Crystal & Symmetry & Case & Method & Remark & Result \\
\hline
orthorhombic ordered Sn0.25Si0.25Ge0.5 & Pmc21, no. 26 & neutral vacancy on the Ge sublattice (site 4 of 4), supercell size: 32 atoms & r²SCAN & - & mean radial displacement of the defect's first coordination shell (positive outward) -0.562 Å; displacement d_max of the most displaced host atom 2.436 Å \\
hexagonal Al3As2Sb & P63mc, no. 186 & (10-10) facet, d_slab = 10.7 Å & HSE06 & - & calculated energy band gap 1.46 eV \\
rhombohedral BiSc2S & R-3m, no. 166 & - & OFR2 & - & D(E) averaged from about 0.4 eV below to about 0.4 eV above EF 0.513 states/eV per atom \\
tetragonal Ta2ZrHfGe2 & I4mm, no. 107 & neutral antisite Zr on the Ta sublattice, supercell size: 30 atoms & r²SCAN & - & mean radial displacement of the defect's first coordination shell (positive outward) 0.038 Å; displacement d_max of the most displaced host atom 0.058 Å \\
monoclinic Zn6Mg2S7Se & Cm, no. 8 & substitutional In on the Zn site (site 1 of 6), sublattice concentration 1/12 & r²SCAN & - & energy of substitution 1.85 eV \\
tetragonal CuBa2N2 & I4/mmm, no. 139 & (100) facet, d_slab = 4.0 Å & HSE12s & - & D(E) averaged from about 0.2 eV below to about 0.2 eV above EF 0.280 states/eV per atom \\
CmCl3 & P63/m & (0001) surface, 4.1 Å film & HSE06 & - & maximum site-projected spin moment 6.771 μ_B \\
cubic VKCl6 & F-43m, no. 216 & neutral vacancy on the K sublattice, supercell size: 32 atoms, reference: pure elements & r2SCAN-L & doubtful: it includes the strain energy of another functional's geometry & formation enthalpy 5.15 eV \\
stannite Cu2HgGeS4 & I-42m & Ti substituting for Hg, 1 in 5 & r²SCAN & - & energy of substitution -1.65 eV \\
orthorhombic Sn3Pt2IrRu3Ti3 & Imm2, no. 44 & - & r²SCAN & - & avg. distance from Pt to its 12 NNs 2.832 Å \\
In4PAs2Sb & P1 & neutral Cu interstitial, 32-atom cell, from the pure elements & GGA-PBEsol & doubtful & formation enthalpy 1.35 eV \\
fluorite protactinium dioxide & - & (110) facet, d_slab = 9.5 Å & r2SCAN+D4 & - & D(E) averaged from about 0.2 eV below to about 0.2 eV above EF 1.135 states/eV per atom \\